First-principles data

compound, space group, case, functional, remark, nuclear quadrupole coupling constant of ¹⁷O [MHz], integrated spin magnetization in the atom's Voronoi volume [electrons]
ZnO, -, "Cu-on-Zn substitution next to a vacant Zn site, charge +1, spin 2, about C1 symmetry, nucleus: O with 3 Zn at 2.01 Å, 5.11 Å from the atom with the most spin", r2SCAN on HSE06 geometries, the ground state is unsure; sensitive to the k-mesh, -6.67, 0.561
quartz (SiO₂), P3₂21, "F-on-O substitution next to a vacant Si site, charge -2, spin 1/2, about C1 symmetry, nucleus: O with 2 Si at 1.61 to 1.65 Å, 2.64 Å from the atom with the most spin", r2SCAN on HSE06 geometries, "HSE06, which gave the structure, may spread the hole too far", -5.41, 0.016